Computed values

[DFT-r2SCAN] amorphous In-Ga-Zn-O (In:Ga:Zn = 2:1:3), Zn atom (bonded to 4 O; 2.73 Å from the defect) at an O vacancy (charge +2; the missing O was bonded to 2 Ga and 1 Zn; nearest metals Ga at 1.4 Å, Zn at 2.2 Å, Ga at 2.5 Å, Zn at 2.7 Å and Zn at 2.8 Å) (remark: not checked against measurements; a learned potential made the glass; includes a lasting rearrangement of the glass; without the cell's charged background, about 0.2 eV higher per unit of positive charge; with the core hole its sign may differ): ΔEB(Zn 1s, initial state) with respect to the pristine-film Zn average = 0.18 eV, initial-state chemical shift of the Zn 1s XPS binding energy from the same atom's defect-free value = 0.14 eV